Ca4HfTi3Si4O20(110) surface [P-1, #2] / r2SCAN meta-GGA (remark: perhaps lowered by a distortion) / surface energy 1.0 J/m2
TaVO5 (tantalum vanadium oxide) [P2_1/c, #14], element: V / r²SCAN+U, harmonic / RMS displacement of V along one axis at 298 K (r2SCAN+U) 0.071 Å
NaLaFe6Pt2Sb24(01-12) surface [R-3, #148], spin-unpolarized / r2SCAN meta-GGA (remark: may be polar) / surface energy 1.0 J/m2
CdGa2SiP4 [I-42m, #121], temperature: 300 / Boltzmann equation in PET-MAD, on a structure that the potential relaxed and DFT didn't / orientationally averaged κ_ph at room temperature from the BTE with MLIP force constants 19.48 W/m-K / phonon thermal conductivity in the direction of highest conductivity at room temperature from Boltzmann transport calculations with an ML potential 20.59 W/m-K / lowest principal lattice thermal conductivity (LTC) at room temperature from a phonon BTE calculation with a machine learning potential (MLP) 17.25 W/m-K / κ_L,max/κ_L,min at room temperature (MLIP, BTE) 1.19 / average lattice thermal conductivity without isotope scattering at room temperature from the Boltzmann transport equation with a machine-learned interatomic potential 20.18 W/m-K / average fractional linewidth Γ/ω at room temperature from the phonon BTE with an ML potential 0.79 %
GaGe2Si2As [P3m1, #156], temperature: 300 / Boltzmann equation in r²SCAN / average lattice thermal conductivity at room temperature (r2SCAN) 51.6 W/m-K / 300 K lattice thermal conductivity (LTC) in the lowest-κ direction from r2SCAN Boltzmann transport calculations 42.82 W/m-K / ratio of κ_L in the most conductive direction to that in the least conductive at room temperature (Boltzmann transport, r²SCAN) 1.31 / r2SCAN BTE mode-averaged phonon linewidth normalized by frequency at room temperature 0.28 % / coherence fraction κ_C/(κ_P + κ_C) at room temperature from r2SCAN BTE calculations 0.32 %
Sn17Te7S24Cl20 [P1, #1] / r²SCAN+rVV10 / formation enthalpy -0.7 eV per atom
PbY4Ni3O14 (lead yttrium nickel oxide) [R-3m, #166] / r²SCAN+U / total magnetic moment per atom 0.0 μB per atom
anatase-type ZrO2 [I4_1/amd, #141] / r2SCAN meta-GGA / highest Γ-point phonon frequency without LO–TO splitting 618 cm^-1 / wavenumber of the most intense Raman band in the 120–400 cm⁻¹ region 168 cm^-1 / Raman scattering efficiency of the strongest peak in the 120–400 cm⁻¹ range 258.7 10⁻⁹ per cm and steradian / area of the dominant Raman band in the 120–400 cm⁻¹ window normalised to the whole-spectrum area 28 % / total Raman efficiency S_tot in the 120–400 cm⁻¹ window without LO lines 437.6 10⁻⁹ per cm and steradian [lab value: ZrO2 (monoclinic, P21/c): highest zone-centre phonon = 757 cm⁻¹ (highest Raman-active mode, Raman spectroscopy)]
HfSiO4 [I4_1/amd, #141] / HSE06 hybrid DFT / calculated E_g 7.3 eV [lab value: HfSiO4 (amorphous): band gap = 6.0 eV]
Cu13Al2SnS16 [I-42m] / r2SCAN meta-GGA / bulk modulus B_0 87 GPa
Ba8AgP5 [I-4] / r²SCAN+rVV10 / total magnetic moment per atom 0.0 μB per atom
Fe2NiSi (iron nickel silicide) [F-43m, #216] / r2SCAN meta-GGA / volume 11 A^3/atom
intermetallic MgMnPd [P4/nmm, #129] / r2SCAN meta-GGA / G 36 GPa / modulus of elasticity 94 GPa
CaTi3N4 (calcium titanium nitride) [P6_3/mmc, #194] / r2SCAN meta-GGA / ρ_calc 4.79 g/cc / E_compound − E_competing phases 33 meV/atom / cohesive energy per atom 6.17 eV per atom / DOS(E_F) 0.15 per eV per atom
Mg3N2 [R-3c], (01-12) surface / r2SCAN meta-GGA / surface energy 1.4 J/m2
NaCd2AlTe4 (sodium cadmium aluminum telluride) [Pmn2_1, #31] / an optimally tuned hybrid (PBE-based, with a spin-orbit correction) / min. direct gap minus E_g (optimally tuned hybrid DFT) 0.00 eV
MgRhIrS4 [Imma], temperature: 300 / HSE06 hybrid DFT / κ_L along c at room temperature (HSE06, phonon BTE) 29.05 W/m-K
KNaAl2Te4 (potassium sodium aluminum telluride) [P4/mcc, #124] / r²SCAN+rVV10 / formation enthalpy -0.9 eV per atom
Li2MgTiO4 (lithium magnesium titanium oxide) [Pc, #7] / r2SCAN meta-GGA / hydrostatic piezoelectric charge coefficient 9.7 pC/N / largest shear component of the piezoelectric tensor d_ij 35.5 pC/N / maximum thickness-shear electromechanical coupling coefficient k² 28.5 %
PbNd3Sn3TaO14 [P3_121, #152], temperature: 300 / Boltzmann equation in r²SCAN / mean relative phonon linewidth at room temperature (r2SCAN) 3.8 % / coherence fraction κ_C/(κ_P + κ_C) at room temperature from r2SCAN BTE calculations 43.00 %
Sr2Fe3O3Se2 [Pbam, #55] / r2SCAN meta-GGA (remark: without scattering by spins) / lattice thermal conductivity along the a axis at room temperature from the Boltzmann transport equation with r2SCAN 2.02 W/m-K / lattice thermal conductivity along the b axis at room temperature (BTE, r2SCAN) 1.33 W/m-K / r2SCAN BTE lattice thermal conductivity along c at room temperature 3.65 W/m-K / average lattice thermal conductivity κ_L at room temperature without isotope scattering (Boltzmann transport equation, r2SCAN) 2.35 W/m-K / lattice contribution to the thermal conductivity at room temperature, maximized over direction (Boltzmann equation, r2SCAN functional) 3.65 W/m-K
Ag2TiS3 (silver titanium sulfide) [P31m, #157] / HSE06 hybrid DFT / calculated E_g 1.4 eV
Li4CdP2 [Cc] / G0W0 with spin-orbit coupling / calculated E_g 2.1 eV
KBaYWO6 [F-43m, #216], temperature: 900, bands: hse06, carriers: electrons, doping: 19 / r²SCAN's bands fitted to HSE06's (with spin-orbit coupling) / input bandgap (HSE06+SOC) 3.93 eV
MgZnNb2N4 (magnesium zinc niobium nitride) [R3m, #160] / r2SCAN meta-GGA / ρ_calc 6.33 g/cc / cohesive energy per atom 5.30 eV per atom / DOS(E_F) 0.377 per eV per atom
BaInP2N5 [P2_12_12_1, #19], wavelength: 248, thickness: 2000, diameter: 50, bias: 3, gap: HSE06, bands: semilocal / HSE06, with r²SCAN's spin-orbit correction / calculated energy gap of the photodiode's absorbing layer 3.77 eV
KNaMg2H2F4 [Immm] / r²SCAN+rVV10 / formation enthalpy -2.5 eV per atom
Cd(NH3)2Cl2 [Cmm2, #35] / r²SCAN+rVV10 / total magnetic moment per atom 0.0 μB per atom
CH2B3N3 [Pmm2, #25] / r²SCAN, static, by perturbation theory / powder-averaged static SHG coefficient 7.21 pm/V / max. static d_eff (all polarizations parallel) 10.50 pm/V
RuOs2B6 (ruthenium osmium boride) [Pmmn, #59] / r²SCAN, with independent particles / imaginary refractive index k of the film at 248 nm 2.41 / 248 nm refractive index (RI) of the film 3.08
CuPdO2 (copper palladium oxide) [Pmna, #53], temperature: 300 / Boltzmann equation in PET-OMat, on a structure that the potential relaxed and DFT didn't / relative coherence contribution to the lattice thermal conductivity at room temperature (BTE, machine-learned potential) 0.43 % / τ_4ph⁻¹/τ_tot⁻¹ for heat-carrying phonons at room temperature (machine-learned potential, Boltzmann equation) 10.0 % / thermal-conductivity-weighted median phonon mean free path at room temperature from the BTE with a machine-learning interatomic potential 114.0 nm / aa component of the lattice thermal conductivity tensor at room temperature (phonon Boltzmann equation, ML interatomic potential) 38.97 W/m-K / MLIP-based phonon thermal conductivity in the b direction at room temperature from Boltzmann transport theory 29.87 W/m-K / lattice thermal conductivity along the c axis at room temperature (BTE, MLIP) 35.70 W/m-K
intermetallic CoNiBe2(110) surface [Fm-3m, #225], spin-unpolarized / r2SCAN meta-GGA / surface energy 3.0 J/m2